formula; symmetry; system; theory; result
RbSeO4F; P-1; on the lattice of RbSO4F; r²SCAN; mean electron mass 2.50 m_e
Ba3MnSb2O6; P-3m1; at 6 GPa; PBEsol+SOC; net moment 0.36 μB/atom
Sn5C3Ge2; P3m1; -; rev-vdW-DF2; energy of formation 0.77 eV/atom
Al4P2AsSb; P3m1; -; optPBE-vdW; "elastic constant C33 144.9 GPa; elastic constant C44 30.47 GPa; Poisson's ratio (Hill average) 0.258; Vickers hardness (empirical estimate) 5.781 GPa; longitudinal speed of sound in a polycrystal 6.066 km/s; transverse speed of sound in a polycrystal 3.464 km/s"
Cd3Be2Se4Te; Imm2; -; PBEsol; "hole mass (harmonic mean over directions) 0.521 m_e; shear modulus (Hill average) 22.53 GPa; Young's modulus (Hill average) 59.23 GPa; Poisson's ratio (Hill average) 0.314; longitudinal speed of sound in a polycrystal 3.867 km/s"
MgZn2O3; I-4m2; -; r²SCAN; volume 11.8 Å³/atom
Sc2GeO4; Fd-3m; -; HSE06; energy of formation -2.82 eV/atom
Ge2ZnO2Cl2; C2/m; -; rev-vdW-DF2; mean electron mass 0.59 m_e